Computed values

| Crystal | Space group | Case | Method | Result |
|---|---|---|---|---|
| WC-type NbN | - | +3% shear strain between [11-20] and [1-100] | HSE | density of states within about 0.2 eV of the Fermi level 0.026 states/eV per atom |
| Cu3AgIn5 | I-4m2, #119 | - | vdW-DF2 | density of states within about 0.2 eV of the Fermi level 0.333 states/eV per atom |
| NiCuAl2 | Cmme | on the lattice of IrCuAl2 | LDA | density of states within about 0.2 eV of the Fermi level 0.387 states/eV per atom |
| MgCu2WN4 | I-42m, #121 | +3% uniaxial strain along [100], other dimensions held | GGA-PBEsol | density of states within about 0.2 eV of the Fermi level 0.708 states/eV per atom; energy relative to the unstrained cell 6.273 meV/atom; uniaxial stress, positive in tension 5.774 GPa |